formula	space group	system	functional	remark	result
Ti2BN	Cmcm	-	r²SCAN	-	computed energy gap 0.00 eV
Os4Mn3Si (110)	Im-3m	slab: large	learned potential, on a structure that it relaxed and DFT didn't	-	N adsorption energy from a machine-learned potential (geometry optimized with that potential, not DFT) -1.17 eV; O adsorption energy from a machine-learned potential (geometry optimized with that potential, not DFT) -0.65 eV; MLIP-predicted adsorption energy difference (N minus O) at the MLIP-optimized geometry without DFT reoptimization -0.52 eV
Bi3Ba7KSe3	R3	-	r²SCANh	-	computed energy gap 1.72 eV
CuAlMo2O8	P-1	-	r²SCAN	-	V/N 15.0 Å³/atom
CuLiNa2Te2	P-4m2	-	HSEsol	-	heat of formation -0.89 eV atom⁻¹
ULiO3Br	Imma	-	r²SCAN+D4	-	net magnetic moment μ 0.00 μ_B/atom
MoZrC2	P63/mmc	-	r²SCAN	-	elastic shear modulus 194 GPa; Young's modulus of elasticity 477 GPa
weberite-type NbLa3O7	Pnma	-	r²SCAN	-	net magnetic moment μ 0.00 μ_B/atom
Tl3AsO4	P63	-	HSE	-	heat of formation -1.08 eV atom⁻¹
RuNbO4	I41md	-	r²SCAN	-	mass per unit volume 6.39 g/cc; E_compound − E_competing phases 17 meV/atom; cohesion energy 6.11 eV atom⁻¹; DOS(EF) 0.11 per eV per atom
Hf4BN3	Pm-3m	-	r²SCAN	-	heat of formation -1.67 eV atom⁻¹
GdNaGe38Se32S8	P1	-	r²SCAN	the magnetic order is undecided	net magnetic moment μ 0.09 μ_B/atom